Calculated properties

1. clean (110)-oriented InAs surface, Cl atom (bonded to In of the surface) of the adsorbed product of the step MoO2Cl2 → MoO2Cl* + Cl*, 0.64 nm⁻² coverage: r²SCAN ΔSCF on r²SCAN+rVV10 geometries (remark: its lab check passed, but had no case like this; the product may have lower forms) E$_{B}$(Cl 2p3/2) (adsorbate-free surface E$_{vac}$ = 0, calibrated to one experimental line) 202.46 eV
2. pristine NiSi(010) in the Pnma setting with b as the smallest lattice parameter, Cl atom (bonded to Si, and to Ni of the surface) of intact adsorbed SiMe2Cl2, 0.89 nm⁻² coverage: RPBE ΔSCF on r²SCAN+rVV10 geometries (remark: its lab check passed, but had no case like this; the thin slab distorts; the surface is metastable, as it has a lower form; at best metastable, as a reacted form is lower) Cl 2p3/2 core-level binding energy (CLBE, Fermi-level reference, aligned to one measured peak) 200.38 eV
3. bare m-HfO$_{2}$($\bar{1}$11) surface, Cl atom (in Cl3Si; bonded to Si) of the adsorbed product of the step SiCl3* → SiCl2* + Cl* (earlier: Si2Cl6 dissociates at its bond to SiCl3; SiCl3 = trichlorosilyl), 0.76 nm⁻² coverage: r²SCAN ΔSCF on r²SCAN+rVV10 geometries (remark: its lab check passed, but had no case like this; the product may have lower forms) E$_{B}$(Cl 2p3/2) (adsorbate-free surface E$_{vac}$ = 0, calibrated to one experimental line) 204.30 eV
4. bare cubic TaN(100), distorted, Cl atom (in Cl4MoO; bonded to Mo, and to Ta of the surface; one of 3 alike) of reacted MoOCl4 (split into Cl4Mo (on N and Ta) and O (on Ta)), coverage 0.65 per nm²: PBEsol ΔSCF on r²SCAN+rVV10 geometries (remark: its lab check passed, but had no case like this; the thin slab distorts; the surface is metastable, as it has a lower form; the slab is probably too thin, so it may be 0.4 eV off; other products may be lower) Cl 2p3/2 core-level binding energy (CLBE, Fermi-level reference, aligned to one measured peak) 199.23 eV
5. clean (10$\bar{1}$0)-oriented GaN surface, Cl atom (bonded to Ga of the surface) of reacted Si2Cl6 (split into Cl4Si2 (on Ga and N) and 2 × Cl (on Ga)), 1.01 nm⁻² coverage: r²SCAN ΔSCF on r²SCAN+rVV10 geometries (remark: its lab check passed, but had no case like this; other products may be lower) E$_{B}$(Cl 2p3/2) (adsorbate-free surface E$_{vac}$ = 0, calibrated to one experimental line) 202.80 eV
6. α-cristobalite SiO2(101) with 4.9 NH2 per nm², Cl atom (bonded to Hf; one of 4 alike) of intact adsorbed HfCl4, coverage 0.61 per nm²: PBEsol ΔSCF on r²SCAN+rVV10 geometries (remark: its lab check passed, but had no case like this; one of several forms of this termination; the surface is metastable, as it has a lower form) E$_{B}$(Cl 2p3/2) (adsorbate-free surface E$_{vac}$ = 0, calibrated to one experimental line) 203.07 eV
7. clean Si(111) 2×2, adatom/rest-atom reconstructed, Cl atom (bonded to Si of the surface) of reacted HCl (split into Cl (on Si) and H (on Si)), 0.65 nm⁻² coverage: r²SCAN ΔSCF on r²SCAN+rVV10 geometries (remark: the real surface's full reconstruction is left out; other products may be lower) E$_{B}$(Cl 2p3/2) (adsorbate-free surface E$_{vac}$ = 0, calibrated to one experimental line) 203.77 eV
8. bare C54-TiSi2(001), Cl atom (bonded to Ti of the surface; one of 2 alike) of reacted SiCl2 (split into Si (on Si and Ti) and 2 × Cl (on Ti)), coverage 0.64 per nm²: r²SCAN ΔSCF on r²SCAN+rVV10 geometries (remark: its lab check passed, but had no case like this; the thin slab distorts; the surface is metastable, as it has a lower form; other products may be lower) Cl 2p3/2 core-level binding energy (CLBE, Fermi-level reference, aligned to one measured peak) 197.96 eV
9. amorphous SiO2 on amorphous InGaZnO4 (model 2), added Cl atom (bonded to 1 Si at 2.12 Å and 1 In at 2.55 Å with an angle of 107°; 0.4 Å into the amorphous SiO2 from the interface) at an O vacancy with added Cl (charge +1; 0.4 Å into the amorphous SiO2 from the interface) in a stack: PBEsol ΔSCF on HSE06 geometries (remark: atoms' shifts narrowly missed their lab check; one small model of the interface; includes a wider rearrangement of the stack) XPS binding energy of Cl 2p3/2 from the valence-band edge of amorphous InGaZnO$_{4}$, with single-line calibration to experiment 199.18 eV
10. adsorbate-free Ni(111), Cl atom (bonded to 3 Ni of the surface) of the adsorbed product of the step MoO2Cl2 → MoO2Cl* + Cl*, 1.20 nm⁻² coverage: RPBE ΔSCF on r²SCAN+rVV10 geometries (remark: its lab check passed, but had no case like this; the product may have lower forms) Cl 2p3/2 core-level binding energy (CLBE, Fermi-level reference, aligned to one measured peak) 198.58 eV
11. clean Si-Co-Si trilayer-terminated CoSi$_{2}$(111), Cl atom (bonded to Al, and to Si of the surface; one of 2 alike) of intact adsorbed AlMeCl2, 0.91 nm⁻² coverage: r²SCAN ΔSCF on r²SCAN+rVV10 geometries (remark: its lab check passed, but had no case like this; at best metastable, as a reacted form is lower) Cl 2p3/2 core-level binding energy (CLBE, Fermi-level reference, aligned to one measured peak) 199.02 eV
12. adsorbate-free Cu(111), Cl atom (bonded to C; one of 2 alike) of intact adsorbed CCl4, 1.14 nm⁻² coverage: r²SCAN ΔSCF on r²SCAN+rVV10 geometries (remark: its lab check passed, but had no case like this; at best metastable, as a reacted form is lower; a charge-transfer final state, so the main line may lie higher) Cl 2p3/2 core-level binding energy (CLBE, Fermi-level reference, aligned to one measured peak) 200.05 eV
13. TiO$_{2}$(110) (rutile, clean surface), Cl atom (bonded to Ti of the surface) of reacted SiMe3Cl (split into C3H9Si (on O) and Cl (on Ti)), 0.87 nm⁻² coverage: HSE06 ΔSCF on r²SCAN+rVV10 geometries (remark: its lab check passed, but had no case like this; other products may be lower) E$_{B}$(Cl 2p3/2) (adsorbate-free surface E$_{vac}$ = 0, calibrated to one experimental line) 203.98 eV
14. clean (100)-oriented TiN surface, Cl atom (bonded to Si, and to Ti of the surface; Cl-Si 2.35 Å, Cl-surface Ti 2.52 Å; one of 2 alike) of intact adsorbed SiMeCl3, 0.86 nm⁻² coverage: PBEsol ΔSCF on r²SCAN+rVV10 geometries (remark: its lab check passed, but had no case like this; at best metastable, as a reacted form is lower) Cl 2p3/2 core-level binding energy (CLBE, Fermi-level reference, aligned to one measured peak) 199.46 eV
15. adsorbate-free Ag(111), Cl atom (in Cl3Ti; bonded to Ti; one of 3 alike) of the adsorbed product of the step TiCl4 → TiCl3* + Cl*, 0.87 nm⁻² coverage: PBEsol ΔSCF on r²SCAN+rVV10 geometries (remark: its lab check passed, but had no case like this; the product may have lower forms) Cl 2p3/2 core-level binding energy (CLBE, Fermi-level reference, aligned to one measured peak) 198.77 eV
16. Ir(111) surface with a 1/4 ML (2×2) oxygen overlayer in fcc hollow sites, Cl atom (bonded to Ir of the surface) of reacted SOCl2 (split into ClOS (on Ir and O) and Cl (on Ir)), 0.98 nm⁻² coverage: r²SCAN ΔSCF on r²SCAN+rVV10 geometries (remark: other products may be lower) Cl 2p3/2 core-level binding energy (CLBE, Fermi-level reference, aligned to one measured peak) 197.51 eV
17. amorphous InGaZnO$_{4}$ with an amorphous Al$_{2}$O$_{3}$ overlayer, added Cl atom (bonded to 2 Ga at 2.55 to 2.62 Å and 1 In at 2.58 Å; 2.0 Å into the amorphous InGaZnO4 from the interface) at an O vacancy with added 2 Cl (charge 0; 0.4 Å into the amorphous InGaZnO4 from the interface) in a stack: r²SCAN ΔSCF on HSE06 geometries (remark: atoms' shifts narrowly missed their lab check; one small model of the interface; includes a wider rearrangement of the stack) XPS binding energy of Cl 2p3/2 from the valence-band edge of amorphous InGaZnO$_{4}$, with single-line calibration to experiment 196.74 eV
18. adsorbate-free W(110), Cl atom (in AlCl2; bonded to Al) of the adsorbed product of the step AlCl3 → AlCl2* + Cl*, 0.88 nm⁻² coverage: r²SCAN ΔSCF on r²SCAN+rVV10 geometries (remark: its lab check passed, but had no case like this; the product may have lower forms) Cl 2p3/2 core-level binding energy (CLBE, Fermi-level reference, aligned to one measured peak) 198.40 eV
19. adsorbate-free Au(111), Cl atom (in Cl4Mo; bonded to Mo; Cl-Mo 2.25 Å) of the adsorbed product of the step MoCl5 → MoCl4* + Cl*, 0.86 nm⁻² coverage: RPBE ΔSCF on r²SCAN+rVV10 geometries (remark: its lab check passed, but had no case like this; the real surface's full reconstruction is left out; the product may have lower forms) Cl 2p3/2 core-level binding energy (CLBE, Fermi-level reference, aligned to one measured peak) 197.77 eV
20. adsorbate-free Pt(111), Cl atom (in Cl3Ti; bonded to Ti) of the adsorbed product of the step TiCl4 → TiCl3* + Cl*, 0.94 nm⁻² coverage: PBEsol ΔSCF on r²SCAN+rVV10 geometries (remark: its lab check passed, but had no case like this; the program warned about the relaxation's electronic state; the product may have lower forms) Cl 2p3/2 core-level binding energy (CLBE, Fermi-level reference, aligned to one measured peak) 198.02 eV
21. bare Co(0001), Cl atom (in Cl3Si; bonded to Si) of the adsorbed product of the step SiCl4 → SiCl3* + Cl*, coverage 1.19 per nm²: r²SCAN ΔSCF on r²SCAN+rVV10 geometries (remark: its lab check passed, but had no case like this; the product may have lower forms) Cl 2p3/2 core-level binding energy (CLBE, Fermi-level reference, aligned to one measured peak) 198.90 eV
22. bare AlN(10-10), Cl atom (bonded to 2 Al of the surface) of reacted Si2Cl6 (split into Cl4Si2 (on Al and N) and 2 × Cl (on Al)), coverage 1.08 per nm²: HSE06 ΔSCF on r²SCAN+rVV10 geometries (remark: its lab check passed, but had no case like this; other products may be lower) E$_{B}$(Cl 2p3/2) (adsorbate-free surface E$_{vac}$ = 0, calibrated to one experimental line) 204.39 eV
23. clean Si$_{0.5}$Ge$_{0.5}$(100)-p(2×2) with buckled dimers, Cl atom (in Cl3Si; bonded to Si; one of 3 alike) of reacted SiCl4 (split into Cl3Si (on Ge) and Cl (on Si)), 0.82 nm⁻² coverage: r²SCAN ΔSCF on r²SCAN+rVV10 geometries (remark: its lab check passed, but had no case like this; one random arrangement of the alloy; other products may be lower) E$_{B}$(Cl 2p3/2) (adsorbate-free surface E$_{vac}$ = 0, calibrated to one experimental line) 204.74 eV
24. clean β-Si$_{3}$N$_{4}$(10$\bar{1}$0) surface, Cl atom (in BCl2; bonded to B; one of 2 alike) of reacted BCl3 (split into BCl2 (on N) and Cl (on Si)), 0.76 nm⁻² coverage: r²SCAN ΔSCF on r²SCAN+rVV10 geometries (remark: its lab check passed, but had no case like this; other products may be lower) E$_{B}$(Cl 2p3/2) (adsorbate-free surface E$_{vac}$ = 0, calibrated to one experimental line) 205.38 eV
25. bare monoclinic ZrO2(-111), Cl atom (bonded to 2 Zr of the surface) of reacted SiMeCl3 (split into CH3Cl2Si (on O and Zr) and Cl (on Zr)), coverage 0.75 per nm²: HSE06 ΔSCF on r²SCAN+rVV10 geometries (remark: its lab check passed, but had no case like this; other products may be lower) E$_{B}$(Cl 2p3/2) (adsorbate-free surface E$_{vac}$ = 0, calibrated to one experimental line) 203.36 eV
26. (2×1)-reconstructed bare diamond(100) surface with unbuckled dimers, Cl atom (in Cl3Si; bonded to Si; one of 3 alike) of reacted SiCl4 (split into Cl3Si (on C) and Cl (on C)), 0.99 nm⁻² coverage: HSE06 ΔSCF on r²SCAN+rVV10 geometries (remark: its lab check passed, but had no case like this; other products may be lower) E$_{B}$(Cl 2p3/2) (adsorbate-free surface E$_{vac}$ = 0, calibrated to one experimental line) 205.23 eV
27. Ru(0001), with a quarter layer of O in hcp hollows (2×2), Cl atom (bonded to 3 Ru of the surface; one of 2 alike) of reacted WCl6 (split into Cl4W (on O and Ru) and 2 × Cl (on Ru)), coverage 0.99 per nm²: r²SCAN ΔSCF on r²SCAN+rVV10 geometries (remark: its lab check passed, but had no case like this; other products may be lower) Cl 2p3/2 core-level binding energy (CLBE, Fermi-level reference, aligned to one measured peak) 198.34 eV
28. hydroxylated α-Al$_{2}$O$_{3}$(0001) (15.3 bridging OH/nm²), Cl atom (in Cl4Si2; bonded to Si) of the adsorbed product of the step O-H* + O-Si(SiCl3)Cl2* → (O)2Si(SiCl3)Cl* + HCl (earlier: Si2Cl6 binds at O-H and loses Cl as HCl; SiCl3 = trichlorosilyl), 0.73 nm⁻² coverage: HSE06 ΔSCF on r²SCAN+rVV10 geometries (remark: its lab check passed, but had no case like this; the product may have lower forms) E$_{B}$(Cl 2p3/2) (adsorbate-free surface E$_{vac}$ = 0, calibrated to one experimental line) 203.55 eV
29. bare wurtzite ZnO(10-10), Cl atom (in ClMoO2; bonded to Mo, and to Zn of the surface) of reacted MoO2Cl2 (split into ClMoO2 (on O and Zn) and Cl (on Zn)), coverage 0.75 per nm²: r²SCAN ΔSCF on r²SCAN+rVV10 geometries (remark: its lab check passed, but had no case like this; other products may be lower) E$_{B}$(Cl 2p3/2) (adsorbate-free surface E$_{vac}$ = 0, calibrated to one experimental line) 203.85 eV
30. amorphous HfO$_{2}$/monolayer WSe$_{2}$ stack, added Cl atom (bonded to 2 Hf at 2.47 to 2.64 Å with an angle of 92°; 0.9 Å into the amorphous HfO2 from the interface) at an O dangling bond (backed by two Hf) with Cl in place of the O (charge 0; 0.9 Å into the amorphous HfO2 from the interface) in a stack: r²SCAN ΔSCF on HSE06+D3(BJ) geometries (remark: atoms' shifts narrowly missed their lab check; one small model of the interface) Cl 2p3/2 core binding energy relative to E$_{V}$ of monolayer WSe$_{2}$, with one-line calibration to experiment 198.19 eV
31. zinc-blende ZnS(110) at one H$_{2}$S per top Zn, of which 1/3 have split into SH and H, Cl atom (in Cl5Si2; bonded to Si; accepting an H bond from S; one of 5 alike) of the adsorbed product of the step S-H* + Si2Cl6 → S-Si(SiCl3)Cl2* + HCl (SiCl3 = trichlorosilyl), 0.82 nm⁻² coverage: PBEsol ΔSCF on r²SCAN+rVV10 geometries (remark: its lab check passed, but had no case like this; the surface is metastable, as it has a lower form; the product may have lower forms) E$_{B}$(Cl 2p3/2) (adsorbate-free surface E$_{vac}$ = 0, calibrated to one experimental line) 204.72 eV